First-principles data

Within r2SCAN meta-GGA, Ca2IrH6 (No. 225) is found to have a Drude plasma frequency calculated with r2SCAN of 2.96 eV, a r2SCAN resistivity of a square wire of width 8 nm at 300 K of 50.4 μΩ-cm, a phonon-limited resistivity at 77 K from the Ziman formula (r2SCAN) of 3.03 μΩ-cm, a phonon-limited temperature coefficient of resistivity α (300 K) of 0.46 % per K, a Drude relaxation time at 300 K (r2SCAN) of 23.6 fs and a ratio of the largest to the smallest principal resistivity calculated with r2SCAN of 1.